the ordered In0.5Ga0.5P (100) surface [Pmn2_1, No. 31] (4.0 Å film) was studied in PBE+D3(BJ), where its ionization potential (IP) equals 5.51 eV.